DFT results

Task: estimate the PET-MAD-S 1.6 (machine-learned potential) result for the (100) surface of Ga5As2Sb3 (space group I-4m2) (8.4 Å film).
Answer: surface energy σ 0.58 J m-2

Task: estimate the r2SCAN+SOC result for Pb substituting for Ga (9-fold site) in SrPt6Ga4 (space group P-6m2) (1 in 12).
Answer: density of electronic states g(E) within roughly 0.4 eV on either side of the Fermi level 0.369 states/eV per atom

Q: What does HSE06 give for the Sb_Se defect in Cu2PdGeSe4 (space group I-42m, #121) (sublattice concentration 1/16)?
A: The density of electronic states g(E) within roughly 0.4 eV on either side of the Fermi level is 0.244 states/eV per atom.

Task: estimate the r2SCAN+SOC result for the Mo_Pt defect in A15 Nb3Pt (sublattice concentration 1/8).
Answer: density of electronic states g(E) within roughly 0.4 eV on either side of the Fermi level 0.919 states/eV per atom

Q: What does HSE06 give for vanadium incorporated on the Ta sublattice in a sheet of Hf2TaS3Se3 (V doping level: 25%)?
A: The E_vac − E_F is 5.13 eV.

Q: What does PET-OMAD-S (machine-learned potential) give for the Ge_Ga defect in Sc4RuCu2Ga (space group R-3m, #166) (sublattice concentration 1/4)?
A: The ΔE_sub is -0.47 eV.

Task: estimate the PET-OMat-S (machine-learned potential) result for Au6Cu5In (space group P2/m, #10).
Answer: ΔE_f -0.07 eV/atom

Q: What does PET-MAD-S 1.6 (machine-learned potential) give for Cs2CuAs (space group Cmcm)?
A: The average volume per atom is 35.1 Å³ per atom.

Q: What does HSE06 give for Ag3SiTe4 (space group Pmn2_1, #31)?
A: The density of electronic states g(E) within roughly 0.4 eV on either side of the Fermi level is 0.467 states/eV per atom.

Task: estimate the r2SCAN+SOC result for Nb2V2C3 (space group C2/m, #12).
Answer: theoretical band gap 0.00 eV

Q: What does HISS give for a (001) slab of RuNiSi (~10 Å thick, indexed on the ordered crystal's axes, outermost Ni replaced by Pd)?
A: The E_vac − E_F is 4.63 eV.

Q: What does HSE06 give for In2Al2AsSb3 (010) (space group P1, #1) (t_film = 4.4 Å)?
A: The VBM depth below vacuum is 5.43 eV.

Q: What does MACE-MPA-0 (machine-learned potential) give for LaPd5Ag2 (space group I4/mmm, #139)?
A: The C44 is 45.47 GPa, the Poisson's ratio (Voigt–Reuss–Hill average) is 0.351, the longitudinal wave velocity of the polycrystalline aggregate is 3.775 km s⁻¹, the v_t (polycrystal) is 1.807 km s⁻¹ and the Debye temperature (elastic) is 231.0 K.

Q: What does HSE06 give for the Va_Ir^{0} defect (13-fold site) in Ti2Ir6B (space group P4/mmm, #123) (36-atom supercell, referenced to the pure elements) (remark: doubtful: it includes the strain energy of another functional's geometry)?
A: The formation energy is 1.76 eV.

Task: estimate the HSE06 result for TiRuCoGe (110) (space group F-43m, #216) (t_film = 6.3 Å).
Answer: theoretical band gap 0.00 eV

Task: estimate the PBEsol result for a (110) film of PdCd (about 11 Å thick).
Answer: lattice parameter a 3.673 Å, lattice constant b 4.246 Å, ⟨d_NN⟩ 2.771 Å and thickness between the outermost atoms 8.738 Å

Task: estimate the HISS+SOC result for the (010) surface of Mg2ZrO4 (space group C2/m) (6.6 Å film).
Answer: electron affinity 1.57 eV

Q: What does rev-vdW-DF2 give for the Va_Ta^{0} defect in ZrTaSi (space group P4/nmm, #129) (periodic cell with 24 atoms)?
A: The density of electronic states g(E) within roughly 0.4 eV on either side of the Fermi level is 0.580 states/eV per atom.

Task: estimate the PBEsol result for PtNi3Ge2 (space group P4mm, #99).
Answer: ΔE_f -0.36 eV/atom

Q: What does LDA give for the Va_Cu^{0} defect in Cu2ZnSnSeTe3 (space group Cm, #8) (periodic cell with 32 atoms)?
A: The density of electronic states g(E) within roughly 0.4 eV on either side of the Fermi level is 0.315 states/eV per atom.

Task: estimate the LDA result for MoNi2Al (110) (space group P4/mmm, #123) (t_film = 3.8 Å).
Answer: theoretical band gap 0.00 eV

Task: estimate the MVS result for the Cd_Sb defect in a sheet of Bi4Sb2SeTe8 (sublattice concentration 1/4) (remark: doubtful).
Answer: E_vac − E_F 5.50 eV

Q: What does HSEsol give for CuHgSI (010) (space group Pna2_1, #33) (t_film = 8.3 Å)?
A: The theoretical minimum direct energy gap is 2.126 eV.

Task: estimate the r²SCAN result for the Li_Cu defect (next to 2 Ag and 10 Cu) in NiAg2Cu5 (space group Pmmm, #47) (sublattice concentration 1/20).
Answer: lattice parameter a 2.690 Å, lattice constant b 5.304 Å, c lattice constant 7.236 Å, mean dopant-site bond length (CN = 12) 2.695 Å and relative change in volume per atom 0.591 %